First-principles data

[r²SCAN ΔSCF on r²SCAN+rVV10 geometries] Ge(100)-(2×1), with one H on each dimer atom, O atom (in O2; bonded to O, and to Ge of the surface; one of 2 alike) of reacted O2 (inserted into a surface Ge-Ge bond), coverage 0.78 per nm² (remark: not checked against measurements; other products may be lower): initial-state term of ΔEB(O 1s) relative to O attached to 2 H in H2O gas = 1.00 eV
[r²SCAN ΔSCF on r²SCAN+rVV10 geometries] amorphous Al2O3 with a surface fluorine density of 7.2 nm⁻², O atom (bonded to Ru, and to Al of the surface) of intact adsorbed RuO4, coverage = 0.90/nm2 (remark: its lab check passed, but had no case like this; one small patch, and a learned potential made the glass; the surface is metastable, as it has a lower form): initial-state component of the O 1s binding energy shift with respect to the substrate line = 2.68 eV